CuHf2Ge4 (150) (space group Cmcm, no. 63)
functional: r²SCAN
work function: 4.6 eV

Cu13Mn3 (111) (space group Im-3m, no. 229)
functional: r²SCAN
work function: 4.7 eV

Y6FeBi2 (space group P-62m), (10-10) surface
functional: r²SCAN
work function: 3.1 eV

Co2B (space group I4/mcm), (312) surface
functional: r²SCAN
work function: 4.8 eV

Hf3ZnSi3 (space group C2/m), (20-1) surface
functional: r²SCAN
work function: 4.5 eV

InHg8 (20-1) (space group C2/m, no. 12)
functional: r²SCAN+rVV10
work function: 4.2 eV

Zn4Cu4Sr3 (100) (space group Immm, no. 71)
functional: r²SCAN
work function: 3.4 eV

NiYC (101) (space group P4_2/mmc, no. 131), nonmagnetic calculation
functional: r²SCAN
work function: 2.8 eV

Th5As4Se (010) (space group Immm, no. 71)
functional: r²SCAN
work function: 3.0 eV

Fe3Si (210) (space group Fm-3m, no. 225)
functional: r²SCAN
work function: 4.3 eV

Mn2Fe3 (space group C2/c), (112) surface
functional: r²SCAN
work function: 4.2 eV

Mn2TaB4 (015) (space group Immm, no. 71)
functional: r²SCAN
work function: 4.5 eV

Pb2Pt (211) (space group I4/mcm, no. 140)
functional: r²SCAN
work function: 4.0 eV

Sc4TaN5 (space group Immm), (105) surface
functional: r²SCAN
work function: 2.3 eV

Ni4LuP2 (211) (space group P4_2/mnm, no. 136), nonmagnetic calculation
functional: r²SCAN
work function: 4.3 eV

AlBeTa4 (201) (space group P4/mcc, no. 124)
functional: r²SCAN
work function: 4.1 eV